- Mo(110)/double-layer graphene coincidence interface containing N, 1 solute atom/1.12 nm², supercell matching 16:22 surface cells, rotation θ = 6.2°, ε(graphene) = -0.1%, -2.6%: RPBE+D4 (remark: not checked against measurements; an idealized interface, with no sites tried inside the graphene; its dispersion energy is unsure; its electronic state is unsure) E_seg at the most stable segregation site, relative to an interstitial site in bulk Mo (negative if bound) -1.54 eV